Simulation summary

Within r2SCAN, K2PbO2 (space group Cm) is found to have a net magnetization of 0.00 μB/atom.
Sr₃WN₄ (space group P4̄2₁c, #114) was studied in PBE, where its net magnetization equals 0.00 μB/atom.
Within r²SCAN+rVV10, RbAuBr₃ (space group I4/mmm, #139) is found to have a net magnetization of 0.00 μB/atom.
Within r²SCAN+rVV10, LiSbSe2 (space group C2/c) is found to have a net magnetization of 0.00 μB/atom.
Within r2SCAN, MgGeTeO₆ (space group P312, #149) is found to have a net magnetization of 0.00 μB/atom.
Li₂Ni₃Al₂O₈ (space group P1, #1) was studied in r²SCAN+U, where its net magnetization equals 0.00 μB/atom.
La₂CeNiO₆ (space group P4/mmm, #123) was studied in PBE, where its net magnetization equals 0.09 μB/atom.
CrP₂O₇ (space group C2, #5) was studied in r²SCAN+rVV10, where its net magnetization equals 0.20 μB/atom.
Within r2SCAN, MnFeSe₂ (space group R3m, #160) is found to have a net magnetization of 0.00 μB/atom.
Within PBE, LiTiTe2 (space group P-3m1) is found to have a net magnetization of 0.22 μB/atom.
Within PBE, LiAg₃Mn₂O₆ (space group C2/m, #12) is found to have a net magnetization of 0.00 μB/atom.
Na₂CoO₃ (space group Cmc2₁, #36) was studied in r²SCAN+rVV10, where its net magnetization equals 0.00 μB/atom.